Simulation summary

LAK + a Boltzmann-Landauer line model run on a polycrystalline MnP-type NiSi interconnect line with a 1 nm nonconducting liner, trench twice as deep as wide, 295 K, diffuse walls, grain length three times the conductor's width (remark: not checked against measurements; some of the line model's inputs missed their lab checks; the grain boundaries' resistance may not be converged; the grain boundaries' resistance may depend on the cell) finished: resistance per length (12 nm wide trench) = 1160 Ω/μm
LAK + a Boltzmann-Landauer line model run on polycrystalline bcc W interconnect line with a 1 nm nonconducting liner, trench twice as deep as wide, 295 K, diffuse walls, grain length three times the conductor's width (remark: not checked against measurements; some of the line model's inputs missed their lab checks) finished: resistance per length (12 nm wide trench) = 851 Ω/μm
r²SCAN + a Boltzmann-Landauer line model run on a polycrystalline CsCl-type RhAl interconnect line with a 1 nm nonconducting liner, trench twice as deep as wide, 295 K, diffuse walls, no grain boundaries (remark: not checked against measurements; some of the line model's inputs missed their lab checks) finished: resistance per length (12 nm wide trench) = 755 Ω/μm
PBEsol + a Boltzmann-Landauer line model run on polycrystalline bcc Mo interconnect line with a 0.5 nm nonconducting liner, trench twice as deep as wide, 295 K, diffuse walls, grains as long as the conductor is wide (remark: not checked against measurements; some of the line model's inputs missed their lab checks; the grain boundaries' resistance may not be converged) finished: resistance per length (8 nm wide trench) = 2210 Ω/μm, resistance per length (10 nm wide trench) = 1130 Ω/μm, resistance per length (15 nm wide trench) = 353 Ω/μm, resistance per length (20 nm wide trench) = 161 Ω/μm, resistance per length (50 nm wide trench) = 16.0 Ω/μm
PBEsol + spin-orbit coupling + a Boltzmann-Landauer line model run on polycrystalline IrAl conductor line in the CsCl structure with a 1 nm nonconducting liner, trench twice as deep as wide, 295 K, diffuse walls, grains as long as the conductor is wide (remark: not checked against measurements; some of the line model's inputs missed their lab checks; the functionals differ widely on the bulk resistivity; the grain boundaries' resistance may not be converged) finished: resistance per length (8 nm wide trench) = 19600 Ω/μm, resistance per length (10 nm wide trench) = 8840 Ω/μm, resistance per length (15 nm wide trench) = 2270 Ω/μm, resistance per length (20 nm wide trench) = 907 Ω/μm, resistance per length (50 nm wide trench) = 57.3 Ω/μm, resistance per length (12 nm wide trench) = 4750 Ω/μm
PBEsol + a Boltzmann-Landauer line model run on polycrystalline θ-CuAl2 interconnect line with a 2 nm nonconducting liner, trench twice as deep as wide, 295 K, diffuse walls, grains as long as the conductor is wide (remark: not checked against measurements; some of the line model's inputs missed their lab checks; the grain boundaries' resistance may not be converged) finished: resistance per length (10 nm wide trench) = 2510 Ω/μm, resistance per length (15 nm wide trench) = 562 Ω/μm, resistance per length (20 nm wide trench) = 222 Ω/μm, resistance per length (50 nm wide trench) = 17.6 Ω/μm
r²SCAN + a Boltzmann-Landauer line model run on polycrystalline hcp Ru interconnect line with a 1 nm nonconducting liner, trench twice as deep as wide, 295 K, diffuse walls, grain length a third of the conductor's width (remark: not checked against measurements; some of the line model's inputs missed their lab checks; the functionals differ widely on the bulk resistivity; the grain boundaries' resistance may not be converged) finished: resistance per length (12 nm wide trench) = 1370 Ω/μm
LAK + a Boltzmann-Landauer line model run on polycrystalline face-centred cubic Ag wire with a 1-nm nonconductive liner, trench twice as deep as wide, 295 K, diffuse walls, grain length a third of the conductor's width (remark: not checked against measurements; some of the line model's inputs missed their lab checks; the grain boundaries' resistance may not be converged; the grain boundaries' resistance may depend on the cell) finished: resistance per length (12 nm wide trench) = 578 Ω/μm